## Sc5CoNi4 in P4/mmm, (110) surface, 4.4 Å film
DFT-r2SCAN results
work function: 3.30 eV

## AlCu5Co(11-20) surface in R3m, slab thickness = 3.8 Å
r2SCAN+rVV10 results
work function: 4.56 eV

## GaZnPdRh, (110) film, t ≈ 8 Å, outermost Ga atoms replaced with Cd
rev-vdW-DF2 results
remark: doubtful
work function: 4.77 eV

## LaNi2In in R-3m, (11-20) surface, 11.1 Å film
DFT-PBEsol results
work function: 3.70 eV

## Ir4Sc2Mg2B(101) surface in I4/mmm, slab thickness = 4.7 Å
DFT-r2SCAN results
work function: 4.30 eV

## AuCaAs(11-20) surface in P-6m2, slab thickness = 10.8 Å
DFT-PBEsol results
remark: doubtful
work function: 3.88 eV

## RuAl2 in I4/mmm, (101) surface, 5.9 Å film
rMGGAC results
work function: 4.42 eV

## Cu2GeSeTe2 in Imm2, (100) surface, 8.5 Å film
DFT-PBEsol results
work function: 5.05 eV

## Sr2Pd2Al in Fdd2, (100) surface, 10.2 Å film
DFT-r2SCAN results
work function: 2.90 eV

## MnGe in P6/mmm, (10-11) surface, 10.8 Å film
DFT-PBEsol results
work function: 4.65 eV

## InPd2Gd2(100) surface in P4/mbm, slab thickness = 3.8 Å
DFT-r2SCAN results
work function: 3.05 eV

## AgAuZr2(110) surface in P4/mmm, slab thickness = 6.5 Å
DFT-HSE06 results
work function: 3.74 eV